Computed values

Crystal  Symmetry  Case  Functional  D(E) averaged from about 0.4 eV below to about 0.4 eV above EF [states/eV per atom]
Ag2Ti2HfS6  P-31m  -  TM  0.572
Ge4SiC  I-4m2  antimony on the germanium site (SbGe) (next to 2 C and 2 Ge), 1 of 20 replaced  GFN1-xTB (tight binding)  0.238